LAK + a wind-force scattering model run on Cu3Al (space group Pmmn), jump of one host Cu atom into a neighboring Cu vacancy, 2.56 Å jump with fractional vector -0.5, 0, -0.33, from the 4e Cu site to an equivalent one, with the a axis shorter than b (remark: the same calculation in r2SCAN missed its lab check) finished: electron-wind parameter K = ρZ_wind for I ∥ jump vector, counted negative when the wind drives the atom along the electron flow = -69 μΩ-cm
r2SCAN + a wind-force scattering model run on Rh (space group Fm-3m), exchange of a solute V atom with a neighboring Rh vacancy, hop length 2.69 Å, hop vector (0, 0.5, 0.5) in units of the lattice vectors a, b, c (remark: this method missed its lab check; rough, as its electronic state may switch along the path; not relaxed in its magnetic state; its sign is often wrong in transition metals) finished: electron-wind parameter K = ρZ_wind for I ∥ jump vector, counted negative when the wind drives the atom along the electron flow = 116 μΩ-cm
PBEsol + a wind-force scattering model run on Ru (space group P63/mmc), exchange of a solute Ti atom with a neighboring Ru vacancy, hop length 2.64 Å, hop vector (0.33, 0.67, 0.5) in units of the lattice vectors a, b, c (remark: the same calculation in r2SCAN missed its lab check; its sign is often wrong in transition metals) finished: electron-wind parameter K = ρZ_wind for I ∥ jump vector, counted negative when the wind drives the atom along the electron flow = 78 μΩ-cm
RPBE + a wind-force scattering model run on Ir (space group Fm-3m), jump of one solute Hf atom into a neighboring Ir vacancy, 2.72 Å jump with fractional vector 0, 0.5, 0.5 (remark: the same calculation in r2SCAN missed its lab check; its sign is often wrong in transition metals) finished: electron-wind parameter K = ρZ_wind for I ∥ jump vector, counted negative when the wind drives the atom along the electron flow = 82 μΩ-cm
PBEsol + a wind-force scattering model run on W (space group Im-3m), exchange of a solute Hf atom with a neighboring W vacancy, hop length 2.74 Å, hop vector (0.5, 0.5, 0.5) in units of the lattice vectors a, b, c (remark: the same calculation in r2SCAN missed its lab check; its sign is often wrong in transition metals) finished: electron-wind parameter K = ρZ_wind for I ∥ jump vector, counted negative when the wind drives the atom along the electron flow = 59 μΩ-cm
RPBE + a wind-force scattering model run on OsAl (space group Pm-3m), vacancy-mediated Al self-diffusion jump, hop length 3 Å, hop vector (1, 0, 0) in units of the lattice vectors a, b, c (remark: the same calculation in r2SCAN missed its lab check; its sign is often wrong in transition metals) finished: electron-wind parameter K = ρZ_wind for I ∥ jump vector, counted negative when the wind drives the atom along the electron flow = 93 μΩ-cm
LAK + a wind-force scattering model run on Mo (space group Im-3m), exchange of a solute Mg atom with a neighboring Mo vacancy, hop length 2.73 Å, hop vector (0.5, 0.5, 0.5) in units of the lattice vectors a, b, c (remark: the same calculation in r2SCAN missed its lab check; the calculated sign isn't robust; its sign is often wrong in transition metals) finished: electron-wind parameter K = ρZ_wind for I ∥ jump vector, counted negative when the wind drives the atom along the electron flow = 15 μΩ-cm
PBEsol + a wind-force scattering model run on HfSi2 (space group Cmcm), jump of one host Hf atom into a neighboring Hf vacancy, 3.64 Å jump with fractional vector 0, 0, -1 (remark: the same calculation in r2SCAN missed its lab check; another atom leaves its site on the way; its sign is often wrong in transition metals) finished: electron-wind parameter K = ρZ_wind for I ∥ jump vector, counted negative when the wind drives the atom along the electron flow = -92 μΩ-cm
LAK + a wind-force scattering model run on Ta2Si (space group I4/mcm), jump of one host Ta atom into a neighboring Ta vacancy, 3.23 Å jump with fractional vector 0, -0.33, 0.5 (remark: the same calculation in r2SCAN missed its lab check; its sign is often wrong in transition metals) finished: electron-wind parameter K = ρZ_wind for I ∥ jump vector, counted negative when the wind drives the atom along the electron flow = -73 μΩ-cm
RPBE + a wind-force scattering model run on Ta (space group Im-3m), jump of one solute Mo atom into a neighboring Ta vacancy, 2.86 Å jump with fractional vector 0.5, 0.5, 0.5 (remark: the same calculation in r2SCAN missed its lab check; its sign is often wrong in transition metals) finished: electron-wind parameter K = ρZ_wind for I ∥ jump vector, counted negative when the wind drives the atom along the electron flow = 128 μΩ-cm
RPBE + a wind-force scattering model run on LaSi2 (space group I41/amd), vacancy-mediated Si self-diffusion jump, hop length 2.44 Å, hop vector (-0.5, 0, 0.08) in units of the lattice vectors a, b, c (remark: the same calculation in r2SCAN missed its lab check; may not be converged; its sign is often wrong in transition metals) finished: electron-wind parameter K = ρZ_wind for I ∥ jump vector, counted negative when the wind drives the atom along the electron flow = -242 μΩ-cm
PBEsol + a wind-force scattering model run on RhSi (space group Pnma), vacancy-mediated Rh self-diffusion jump, hop length 3.01 Å, hop vector (0, -0.5, 0.4) in units of the lattice vectors a, b, c (remark: the same calculation in r2SCAN missed its lab check; may be far off, as the crystal has few carriers; its sign is often wrong in transition metals) finished: electron-wind parameter K = ρZ_wind for I ∥ jump vector, counted negative when the wind drives the atom along the electron flow = 54 μΩ-cm